[HISS] O vacancy near the interface of amorphous SiO₂ on monolayer MoS₂, within non-crystalline SiO₂, 1.8 Å from interface no. 1 (remark: one site in one model; a metastable level in HSE06; includes a wider rearrangement of the stack; the same calculation in HSE06 missed its lab check): CTL (+2/+1) referenced to the VBM of single-layer MoS₂ = 1.18 eV
[RPBE//r2SCAN+rVV10] MgO (100) surface, no adsorbates, ligand transfer O* + TaF5 → O-TaF4* + F*, which hands F to a top Mg atom (originally bonded to 5 O), lateral cell area of 1.41 nm² (remark: not checked against measurements): adsorption energy of the reactant in the initial state, negative when bound = -1.68 eV, reaction energy ΔEr from the isolated reactants to the product = 0.45 eV
[harmonic transition-state theory on r2SCAN+rVV10//rev-vdW-DF2] SiH₃Cl* scission to SiH₂Cl* + H* over Ni-terminated δ-phase Ni₂Si (100) (lattice axes b < a < c) carrying 5.7 preadsorbed CO per nm², simulation cell of 1.05 nm² in the surface plane (remark: the same calculation in rev-vdW-DF2 missed its lab check on clean surfaces' barriers; the layer rearranges into a higher form than its reference, and a lower one may exist; it may split as it lands): log10 of the rate constant of the forward reaction in s⁻¹ at 200 °C = 13.0, log10 of the rate constant of the forward reaction in s⁻¹ at 300 °C = 13.0, log10 of the rate constant of the forward reaction in s⁻¹ at 400 °C = 13.1
[rev-vdW-DF2] Mo(110) (clean), band of the bend of CH bonded to two C and Mo (mixed with the bend of CH bonded to two C and two Mo; the 2nd highest in wavenumber of 6 such; one mode per cell) at the reacting site after the step aniline → NHPh* + H* (aniline dissociates at a bond to H), lateral cell size 1.1 nm² (remark: not checked against measurements; the product may have lower forms): infrared intensity per cell for polarization perpendicular to the surface = 0.1 km/mol